## Rb2MnI6 in Fm-3m, (111) surface, 6.4 Å film
DFT (PBEsol) results
net magnetization: 0.33 μB/atom